{"compound": "Pt2Cu3", "space_group": "C2/m, no. 12", "system": "neutral vacancy on the Cu sublattice (site 2 of 2), 30-atom cell, Cu-rich", "method": "PET-OMAD-S (machine-learned potential)", "formation energy [eV]": 1.43}
{"compound": "Sc5Ag4In", "space_group": "P4/mmm", "system": "neutral Ag vacancy (site 2 of 2), 40-atom cell", "method": "r²SCAN+D3(BJ)", "density of states within about 0.4 eV of the Fermi level [states/eV per atom]": 0.854}
{"compound": "Pt5NiGe3", "space_group": "Cm, no. 8", "system": "neutral Ge-on-Pt antisite defect (site 3 of 3), 27-atom cell", "method": "mBEEF", "density of states within about 0.4 eV of the Fermi level [states/eV per atom]": 0.284}
{"compound": "Fe7Ni", "space_group": "R-3m, no. 166", "system": "neutral vacancy on the Fe sublattice (site 1 of 4), 32-atom cell, Fe-rich", "method": "PBEsol", "formation energy [eV]": 2.31}
{"compound": "Sc8C2N3(110) slab", "space_group": "C2/m, no. 12", "system": "16.6 Å film", "method": "HSE06", "calculated band gap [eV]": 0.00}
{"compound": "Pd6Ag5Bi", "space_group": "Cmmm, no. 65", "method": "HSE06", "remark": "doubtful: it includes the strain energy of another functional's geometry", "formation energy [eV/atom]": -0.23}
{"compound": "Zr2TiGa2(100) slab", "space_group": "P4/mbm, no. 127", "system": "3.5 Å film", "method": "r²SCAN+SOC", "work function [eV]": 3.93}
{"compound": "TaMn4Al3(110) slab", "space_group": "P4/mmm, no. 123", "system": "4.2 Å film", "method": "r2SCAN", "remark": "doubtful", "density of states within about 0.2 eV of the Fermi level [states/eV per atom]": 0.772, "spin polarisation near the Fermi level [%]": -20.82}